Simulation summary

compound  symmetry  method  remark  ΔE_mix vs. Fm-3m NaCl and Fm-3m NaF [meV/atom]
tetragonal Na2ClF  P4/mmm  PET-OMat-S (machine-learned potential)  doubtful: the cell and its end members may not have kept one structure  120.8